Simulation summary

O-site vacancy in a low-density amorphous InGaZnO4 model (4.75 g/cm³) (independent structural model 1 with 168 atoms) was studied in HISS + transition-state theory with r²SCAN prefactors (remark: a learned potential made the glass; not checked against measurements), where its log10 of the defect's diffusivity in cm²/s (charge +2, at 100 °C) equals -23.8, its log10 of the defect's diffusivity in cm²/s (charge +2, at 200 °C) equals -19.2, its log10 of the defect's diffusivity in cm²/s (charge +2, at 300 °C) equals -16.2 and its log10 of the defect's diffusivity in cm²/s (charge +2, at 400 °C) equals -14.0.